2H-MoS2 [P63/mmc, hexagonal], Ti–F complex (Ti(Mo)–F(S)), 2H polytype, at the measured lattice, charge -1, atom: S with 1 Ti at 2.39 Å and 2 Mo at 2.41 to 2.42 Å, 2.4 Å from the defect / HSE06 ΔSCF on r2SCAN geometries (remark: such values missed their lab check, which had only other elements) / core-level S 2p binding-energy shift (relative to the perfect crystal) -0.94 eV